Simulation summary

Calculations on the reaction Si-O + CH3OH → Si-OCH3 + H-O of one molecule with one Si-O bond in SiO2 (amorphous) (at one 1.63 Å bond picked as typical, with the attacked Si bonded to 4 O, and the leaving O to 2 Si at an angle of 126° to the bond) with r2SCAN+rVV10 (remark: barely checked against measurements; a learned potential made the glass; probably about 0.2 eV too low, to judge by coupled cluster on molecules; the highest of 2 saddles) yield a transition-state energy relative to the gas-phase molecule and pristine glass of 1.28 eV and a ΔE‡ relative to the molecule's lowest minimum beside the bond of 1.20 eV.